{"compound": "solid Cu(C7H10F6NO)2 (C7H10F6NO has SMILES CNC(C)CC([O-])(C(F)(F)F)C(F)(F)F)", "system": "molecular crystal, space group P2/c, 2 formula units per primitive cell", "method": "r2SCAN-D4//rev-vdW-DF2", "remark": "the same calculation in rev-vdW-DF2 missed its lab check on differences between like compounds", "static sublimation energy (no vibrations) [kJ/mol]": 115.1, "sublimation enthalpy at 298 K [kJ/mol]": 109.3, "D4 dispersion part of the static sublimation energy [kJ/mol]": 64.8}